Ca2Cu3Ga2 (#12), substitutional zinc impurity at the gallium site, 1/8 substitution; r²SCAN+SOC; DOS within ~0.4 eV of EF 0.435 states/eV per atom
In7PAs4Sb2 (R3m), neutral In vacancy (site 3 of 7), 42-atom cell; HISS (remark: doubtful); total spin magnetic moment of the cell 0.500 μB; maximum spin magnetic moment on a single atom 0.100 μB
Fe5Co3B8 (#8), substitutional molybdenum impurity at the iron site (site 2 of 4), 1/10 substitution; DFT-r2SCAN (remark: doubtful: the cells may be in different spin or electronic states, so their differences needn't come from the stated change); DOS within ~0.4 eV of EF 0.560 states/eV per atom; electron spin polarization in an energy window around EF -34.01 %; total spin magnetic moment of the cell 18.83 μB; maximum spin magnetic moment on a single atom 2.239 μB
Cd2Zn2S3Se (#38), substitutional phosphorus impurity at the sulfur site (site 2 of 2), 1/12 substitution; MACE-MPA-0+D3(BJ) (machine-learned potential); substitution energy E_sub 1.6 eV
Sr4SiGeO8 (Cmmm); DFT-r2SCAN; enthalpy of mixing ΔH_mix from the I4/mmm end members Sr2SiO4 and Sr2GeO4 -1.411 meV per atom
NbZnGa (#129); PET-OMat-S (machine-learned potential); V/N 16 Å^3/atom
Y6ScAlN8 (#10), neutral scandium antisite on the yttrium site (site 1 of 4), 32-site supercell; DSH; calculated largest gap near EF 1.417 eV; calculated highest occupied to lowest unoccupied eigenvalue gap 1.417 eV
V3Co7 (C2/m); r²SCAN+rVV10; calculated VBM–CBM gap 0.0 eV
Y4AgZn (#123), (110) facet, film 10.0 angstroms in thickness; DFT (LDA) (remark: doubtful: it includes the strain energy of another functional's geometry); surface energy 1.1 J m⁻²
TiZrTaSe6, substitutional cadmium impurity at the titanium site in a sheet, 1/4 substitution; DFT-HSE06; work function 5.1 eV
GaAl2P3 (#9); DFT-r2SCAN; transverse sound velocity vt of the polycrystalline aggregate 4.288 km s⁻¹; Debye temperature from elastic constants 518.7 K
Hg3Zn5S5Se3 (#156), neutral selenium self-interstitial, supercell size: 48 atoms, reference: pure elements; PET-OMat-S (machine-learned potential); formation energy 1.2 eV
Cd4HgSeTe4 (Imm2), (010) surface, 11.4 Å film; DFT-r2SCAN; surface energy 0.3 J m⁻²
Ti2NbSi6 (C222), (001) surface, 13.1 Å film; DFT-PBEsol; work function 3.9 eV
germanium(IV) nitride, slab cut parallel to the (0001) plane, ~8 Å thick, outermost N replaced by P; DFT-r2SCAN; calculated VBM–CBM gap 1.3 eV
gamma-tellurium dioxide, (100) facet, film 6.4 angstroms in thickness; SG4; conduction band minimum below the vacuum level 3.7 eV